DFT results

When As_{N} in β-Si₃N₄ (charge -1, spin 1/2, on the N site with 3 Si at a mean 1.74 Å, about C1 symmetry, nucleus: N with 3 Si at 1.71 to 1.76 Å, 1.76 Å from the atom with the most spin) is calculated with DD-PBE0 on HSE06 geometries (remark: this charge is never the stable one), the a_iso(¹⁴N) is 81.5 MHz, the ¹⁴N anisotropic hyperfine constant b (A∥ = a + 2b) is 3.62 MHz and the Voronoi atomic spin population ρ is 0.098 electrons.
We ran DFT-HSE06 on a nearest-neighbor Hᵢ–Va_{Ga} pair in hexagonal GaN (charge -1, spin 1/2, about C1 symmetry, nucleus: N with 4 Ga at 1.95 to 1.96 Å, 2.98 Å from the atom with the most spin, the higher in isotropic coupling's size of 2 such) and found that its a_iso(¹⁴N) is 4.77 MHz, its ¹⁴N anisotropic hyperfine constant b (A∥ = a + 2b) is 2.22 MHz, its ¹⁴N nuclear quadrupole coupling constant is 0.08 MHz, its Voronoi atomic spin population ρ is 0.039 electrons, its integrated s spin density inside the atomic PAW sphere is 0.002 electrons and its p contribution to the site's PAW-sphere spin magnetisation is 0.028 electrons.